Computed values

Task: estimate the r²SCAN result for GeSi$_{2}$C$_{2}$Sn in I$\bar{4}$m2 (remark: doubtful: it includes the strain energy of another functional's geometry).
Answer: enthalpy of formation 0.42 eV atom⁻¹

Task: estimate the MS2 result for PbLaAlS$_{4}$ in P2$_{1}$/m (remark: doubtful: it includes the strain energy of another functional's geometry).
Answer: enthalpy of formation -1.40 eV atom⁻¹

Q: What does PET-OMat-S (machine-learned potential) give for Ni$_{8}$AgAu$_{3}$ in P$\bar{6}$m2?
A: The enthalpy of formation is 0.25 eV atom⁻¹.

Task: estimate the LDA result for NaLiLuSbS$_{4}$ in P2/m (remark: doubtful: it includes the strain energy of another functional's geometry).
Answer: enthalpy of formation -1.35 eV atom⁻¹

Q: What does PBEsol give for Bi$_{3}$SbTe$_{3}$ in P2$_{1}$/m?
A: The enthalpy of formation is -0.09 eV atom⁻¹.

Q: What does r²SCAN give for K$_{4}$Au$_{4}$SnSi in C2?
A: The enthalpy of formation is -0.32 eV atom⁻¹.

Q: What does r2SCAN+D3(BJ)-ATM give for CO$_{2}$ in Pbcn?
A: The enthalpy of formation is -1.40 eV atom⁻¹.

Task: estimate the PBEsol+D3(BJ) result for C$_{3}$H$_{9}$ClSn in P2$_{1}$/m (remark: doubtful: it includes the strain energy of another functional's geometry).
Answer: enthalpy of formation -0.23 eV atom⁻¹

Task: estimate the PBEsol result for ordered CdSe$_{0.25}$Te$_{0.75}$ in P3m1.
Answer: enthalpy of formation -0.41 eV atom⁻¹

Q: What does HSE06 give for Mg$_{3}$HgZn$_{4}$Se$_{8}$ in P3m1?
A: The enthalpy of formation is -0.98 eV atom⁻¹.

Task: estimate the HSE06 result for LaAl$_{2}$Si$_{2}$ in P$\bar{3}$m1 (remark: doubtful: it includes the strain energy of another functional's geometry).
Answer: enthalpy of formation -0.48 eV atom⁻¹

Q: What does MS0 give for TlFeF$_{6}$ in R$\bar{3}$?
A: The enthalpy of formation is -2.01 eV atom⁻¹.

Q: What does r2SCAN+D3(BJ) give for monoclinic As1 C1 F5 N2 O1 S2 in P2_1/c, no. 14?
A: The enthalpy of formation is -1.22 eV atom⁻¹.

Q: What does OFR2 give for Nb$_{2}$Se in C2/m (remark: doubtful: it includes the strain energy of another functional's geometry)?
A: The enthalpy of formation is -0.59 eV atom⁻¹.

Task: estimate the MACE-MPA-0 (machine-learned potential) result for SrZnO2 in R-3m.
Answer: enthalpy of formation -2.12 eV atom⁻¹

Q: What does PBEsol give for CdHfO$_{3}$ in I4/mcm?
A: The enthalpy of formation is -2.51 eV atom⁻¹.

Task: estimate the HSE06 result for Ta$_{2}$Cd in I4/mmm.
Answer: enthalpy of formation 0.33 eV atom⁻¹

Task: estimate the r²SCAN result for AuCuBr$_{6}$ in P3.
Answer: enthalpy of formation -0.26 eV atom⁻¹

Task: estimate the MS1 result for fluorite TiO$_{2}$.
Answer: enthalpy of formation -2.97 eV atom⁻¹
In the lab, TiO2 (phase not stated) shows a formation enthalpy of -940 kJ/mol (298 K).

Q: What does r2SCAN+rVV10+SOC give for Rb$_{3}$NbSe$_{2}$Te$_{2}$ in Fmm2?
A: The enthalpy of formation is -1.14 eV atom⁻¹.

Q: What does LDA give for V2Ti2O7 in C2/m (remark: doubtful: it includes the strain energy of another functional's geometry)?
A: The enthalpy of formation is -2.98 eV atom⁻¹.

Task: estimate the r²SCAN result for Au2CuIn2 in C2/m (remark: doubtful: it relaxed to a cell whose proportions differ from the given one's by over 8%).
Answer: enthalpy of formation -0.01 eV atom⁻¹

Q: What does r²SCAN give for Au2CuSb in P4/mmm?
A: The enthalpy of formation is 0.11 eV atom⁻¹.

Q: What does r²SCAN give for Pb$_{4}$CuSe$_{2}$Te$_{3}$ in I4mm?
A: The enthalpy of formation is -0.35 eV atom⁻¹.